DFT results

Crystal & Space group & Theory & Volume [Å³ per atom] \\
\hline
monoclinic YbSnP2O8 & C2/c, no. 15 & DFT-r2SCAN & 12.6 \\